Computed values

Q: What does r2SCAN meta-GGA give for Cu₃PSe₃S (space group Cm)?
A: The modulus of rigidity (G) is 32 GPa and the modulus of elasticity is 83 GPa.

Q: What does r2SCAN meta-GGA give for LiScHf₄Zr₁₅O₃₉ (010) (space group P1) (remark: may be polar)?
A: The surface formation energy is 1.31 J m-2.

Q: What does r2SCAN+rVV10 give for HfCu₂As₂ (space group P3̄m1)?
A: The mean atomic volume is 16.7 A^3/atom.

Q: What does r2SCAN meta-GGA give for Sr₃BiVO₈ (space group R3m)?
A: The mean atomic volume is 15.5 A^3/atom.

Q: What does r2SCAN meta-GGA give for NaLa(O₂)₂ (space group Pc)?
A: The formation energy ΔEcp relative to the most competing phases is 43 meV per atom.

Task: estimate the r2SCAN meta-GGA result for Ga₂SiSe (110) (space group Pna2₁).
Answer: surface formation energy 0.60 J m-2

Task: estimate the r2SCAN meta-GGA result for Co₂IrB (space group Pnma).
Answer: site magnetic moment (max.) 1.66 μ_B, net magnetization 1.01 T, Fermi-level spin polarization magnitude 59 % and E(lowest non-FM order) − E(FM) 39 meV per magnetic atom

Q: What does r2SCAN meta-GGA give for Co₂NbAl (space group I4/mmm)?
A: The incompressibility is 197 GPa.

Q: What does HSEsol give for Sr₅Sc₁₂TeSe₂₄ (space group P1)?
A: The net magnetization is 0.00 μ_B/atom.

Q: What does r2SCAN meta-GGA give for SrLa₃Cr₂Ru₂O₁₂ (space group P1)?
A: The site magnetic moment (max.) is 2.29 μ_B.

Task: estimate the DFT (PBEsol) result for La₂AuSb₄ (space group P4̄m2).
Answer: ρ 8.16 g/cm³, formation energy ΔEcp relative to the most competing phases 16 meV per atom and DOS at the Fermi level 0.46 per eV per atom

Experiment gives BeO (P63mc) a band gap of 10.6 eV.
Q: What does HISS give for BeO (space group R3m)?
A: The computed electronic band gap at the HISS level is 10.84 eV and the offset of the lowest direct gap above the band gap calculated with HISS is 0.00 eV.

Q: What does optB86b-vdW give for MoAs₂Te₂ (space group P3)?
A: The enthalpy of formation is -0.12 eV/atom.

Task: estimate the r2SCAN meta-GGA result for Cu₃MoAsSe₃ (space group Cmc2₁).
Answer: modulus of rigidity (G) 26 GPa and modulus of elasticity 66 GPa

Q: What does G0W0 with spin-orbit coupling give for Zn₂GeS₄ (space group I4̄2m)?
A: The computed energy band gap is 4.01 eV.

Q: What does r2SCAN meta-GGA give for NbPd₃ (101) (space group Pmmn)?
A: The electron work function is 4.78 eV.

Task: estimate the r2SCAN, harmonic result for Zn2Be3Si5N10 (space group I-4).
Answer: lowest zone-centre optical mode frequency calculated with r2SCAN (negative if imaginary) 167 cm^-1, highest zone-centre mode frequency from r²SCAN, neglecting LO–TO splitting 960 cm^-1, DFT (r2SCAN) frequency of the lowest-lying period-doubling lattice mode (imaginary taken as negative) 125 cm^-1, largest imaginary phonon frequency (r2SCAN, given as negative, 0 if none) 0 cm^-1, r²SCAN maximum phonon frequency ω_max 1056 cm^-1 and average phonon frequency (r2SCAN) 572 cm^-1

Q: What does r2SCAN meta-GGA give for Ti₄Al₂C₃ (0001) (space group P3̄m1)?
A: The surface formation energy is 1.03 J m-2.

Task: estimate the r2SCAN meta-GGA result for ScMg₂ (space group P4/nmm).
Answer: enthalpy of formation -0.03 eV/atom

Q: What does r2SCAN+rVV10 give for Rb₄Si₅O₁₂ (space group P4̄)?
A: The net magnetization is 0.00 μ_B/atom.

Q: What does r2SCAN meta-GGA give for GaAl₄N₅ (120) (space group I4̄)?
A: The surface formation energy is 2.43 J m-2.

Task: estimate the HSE06 hybrid DFT result for KSi₃As₂P (space group Pbam).
Answer: computed energy band gap 2.25 eV

Experiment gives MoO3 (orthorhombic MoO3 type, Pnma) a formation enthalpy of -180.3 kcal/mol, or -1.955 eV/atom (298 K).
Task: estimate the HSE06 hybrid DFT result for MoO3 (space group I23).
Answer: enthalpy of formation -1.87 eV/atom

Task: estimate the DFT (PBEsol) result for GeWO4 (space group P21/c).
Answer: mean atomic volume 13.4 A^3/atom